r²SCAN+rVV10 run on TlHgF3 in R3c, no spin finished: calculated least direct gap = 2.38 eV